Computed values

crystal	space group	theory	remark	result
monoclinic Zr2ZnAs	No. 11	r²SCAN	-	product of resistivity and electron mean free path along the least favourable axis 39.2 ×10⁻¹⁶ Ω m²
orthorhombic ordered Rb2AuAs0.5P0.5	No. 38	r²SCAN+rVV10	-	electron density-of-states effective mass 0.40 m₀; effective density of states for electrons at T = 300 K 6.4e+18 cm⁻³; energy separation between the two lowest conduction bands 0.53 eV; hole mass 2.0 m₀; hole DOS mass m_dh 1.8 m₀; effective density of states for holes at T = 300 K 5.9e+19 cm⁻³
La4Ni3Al16	P4/mmm	r²SCAN	-	avg. Bader vol. (La) 21.8 Å³; avg. Bader vol. (Ni) 25.6 Å³; avg. Bader vol. (Al) 17.1 Å³
tetragonal Ba3Am2O7	No. 139	r²SCAN	-	net spin moment 0.00 μB per atom
orthorhombic WCr	No. 74	r²SCAN	-	shear elastic modulus 132 GPa; elastic modulus 332 GPa; Poisson's ratio ν 0.26; crystal density 14 g cm⁻³; bulk modulus (K) 229 GPa; universal elastic anisotropy (A_U) 0.23
YSc2InO	P4/mmm	r²SCAN	-	small-sphere absorption in water over the 400–700 nm range 18 μm²/μm³; small-sphere absorption in water over the 700–1350 nm range 4.8 μm²/μm³
hexagonal Y3Ir2PdSn3	No. 189	r²SCAN	-	EFG tensor eigenvalue V_zz for Sn -11.9 ×10²¹ V/m²; η_Q(Sn) 0.11
tetragonal zinc tetrafluoroberyllate (ZnBeF4)	No. 82	HSE	-	calculated band-gap energy 8.10 eV
triclinic Na2Nb4O7(SeO3)4	No. 2	r²SCAN	-	average QTAIM charge of Na 0.91 e; average QTAIM charge of Nb 2.91 e; average QTAIM charge of Se 2.14 e; average QTAIM charge of O -1.16 e
CaLaCo4As4	P4/mmm	r²SCAN	metallic, and in good metals electrons carry most of the heat	Pugh's ratio B/G 1.79; P-wave velocity V_P 4.84 km/s; transverse speed of sound 2.74 km/s; average elastic wave velocity v_m 3.05 km/s; θ_Debye 354 K; minimum lattice thermal conductivity 0.88 W/mK
tetragonal ordered Hf0.5Ti0.5Al3	No. 123	r²SCAN	-	ε″ (interband, 3 eV) 17; ε″ (interband, 5 eV) 13
FrAg3F6	P1	r²SCAN	-	V/N 17.4 A^3/atom
trigonal BaMn(SO4)2	No. 150	r²SCAN+U	-	C11 58.0 GPa; C12 -1.6 GPa; C13 30.7 GPa; C33 84.6 GPa; C44 31.3 GPa; C14 6.3 GPa
tetragonal Y2VNi9	No. 123	r²SCAN	metallic, and in good metals electrons carry most of the heat	Pugh's ratio B/G 2.13; P-wave velocity V_P 5.56 km/s; transverse speed of sound 2.99 km/s; average elastic wave velocity v_m 3.34 km/s; θ_Debye 424 K; minimum lattice thermal conductivity 1.2 W/mK
monoclinic Cs3CeHo2Te6	No. 12	r²SCAN+rVV10 shifted to the HSE06 gap	-	static refractive index n(0) 2.33; high-frequency dielectric constant 5.43; n at 589 nm 2.49; long-wavelength birefringence 0.093; birefringence Δn at 589 nm 0.143; direct optical absorption onset E_onset at 1 μm⁻¹ 3.08 eV
trigonal HfNb3Cr8	No. 156	r²SCAN	metallic, and in good metals electrons carry most of the heat	Pugh's ratio B/G 3.50; P-wave velocity V_P 5.85 km/s; transverse speed of sound 2.66 km/s; average elastic wave velocity v_m 3.00 km/s; θ_Debye 371 K; minimum lattice thermal conductivity 1.1 W/mK
orthorhombic IrAsS	No. 31	HSE	-	calculated smallest direct band-gap energy E_g,dir 2.31 eV; calculated band gap in the presence of spin-orbit coupling 1.62 eV; calculated smallest direct gap including spin–orbit coupling (SOC) 2.19 eV
monoclinic MnTcO4Br	No. 12	r²SCAN+U	-	distance to the convex hull 12 meV atom⁻¹; crystal density 3.61 g cm⁻³
monoclinic Na4Li5(BO3)3	No. 15	r²SCAN	-	formation enthalpy -2.31 eV/atom
monoclinic BaRuGa3	No. 8	r²SCAN	-	Ba 5d contribution to N(E_F) in states per eV per Ba atom 0.15; Ru 4d contribution to N(E_F) in states per eV per Ru atom 0.19; Ga 4s contribution to N(E_F) in states per eV per Ga atom 0.010; Ga 4p contribution to N(E_F) in states per eV per Ga atom 0.082
tetragonal MnCoAl2	No. 123	r²SCAN	-	modulus of the cobalt nuclear quadrupole coupling e²Qq/h 11.7 MHz; Co NQR frequency ν_NQR (highest line) 2.50 MHz; EFG tensor eigenvalue V_zz for Al -0.23 ×10²¹ V/m²; η_Q(Al) 0.00; modulus of the aluminum nuclear quadrupole coupling e²Qq/h 0.812 MHz; Al NQR frequency ν_NQR (highest line) 0.244 MHz
orthorhombic ZrGaGe	No. 63	r²SCAN	-	avg. Bader vol. (Zr) 14.8 Å³; avg. Bader vol. (Ga) 18.8 Å³; avg. Bader vol. (Ge) 20.9 Å³
orthorhombic SrSmCuSe2S	No. 63	r²SCAN	4f levels left out	calculated band-gap energy 1.29 eV
tetragonal Zr2Pt	No. 140	r²SCAN	-	real permittivity ε′ at 633 nm -4.0; ε_2 at 633 nm 20
monoclinic PdAu4Sn	No. 12	r²SCAN	-	shortest Au–Au distance 2.78 Å; shortest Pd–Sn bond length 2.82 Å
orthorhombic K2NiVS4	No. 70	r²SCAN	-	distance to the convex hull 0.0 meV atom⁻¹; cohesion energy 4.04 eV/atom; crystal density 2.66 g cm⁻³
monoclinic LiAcPuTe3	No. 11	r²SCAN+rVV10	-	net spin moment 0.00 μB per atom
NASICON Na4Zr2Si3O12	-	r²SCAN	-	EFG tensor eigenvalue V_zz for Zr 3.98 ×10²¹ V/m²; η_Q(Zr) 0.00; modulus of the zirconium nuclear quadrupole coupling e²Qq/h 16.9 MHz; Zr NQR frequency ν_NQR (highest line) 5.08 MHz; EFG tensor eigenvalue V_zz for Si 0.88 ×10²¹ V/m²; η_Q(Si) 0.53
Y6AsO12	R-3	r²SCAN	-	DOS(E_F) 0.46 per eV per atom
trigonal CaMgZnF6	No. 163	r²SCAN + spin-orbit coupling	-	magnitude of the valence-band spin splitting 0.00 meV; spin-splitting coefficient α_VB 0.00 eV Å; SOC-induced conduction-band spin splitting 0.00 meV; k-linear conduction-band spin-splitting coefficient 0.00 eV Å
orthorhombic LaHf4N6	No. 63	r²SCAN	-	avg. Bader vol. (La) 17.5 Å³; avg. Bader vol. (Hf) 10.8 Å³; avg. Bader vol. (N) 13.5 Å³
orthorhombic CaLaY14	No. 38	r²SCAN	-	n(La 5d) per atom summed over filled states 2.7; DOS-weighted average of E − E_F over occupied La 5d states -1.03 eV; n(La 4f) per atom summed over filled states 0.1; DOS-weighted average of E − E_F over occupied La 4f states -0.55 eV; n(Y 4d) per atom summed over filled states 2.0; DOS-weighted average of E − E_F over occupied Y 4d states -0.93 eV